Computed values

gas-phase ion-pair formation e⁻ + Ni(CO)3(PMe3) → Ni(CO)3⁻ + PMe3⁺ + e⁻ by ωB97M-V//ωB97X-D3(BJ) (remark: not checked against measurements; the double hybrid and the other functionals disagree) -> thermochemical threshold energy at 0 K 8.21 eV
the gas-phase dissociative electron attachment e⁻ + TeOF3 → TeOF2 + F⁻ by CCSD(T)//ωB97X-D3(BJ) (remark: not checked against measurements) -> thermochemical threshold energy at 0 K -1.56 eV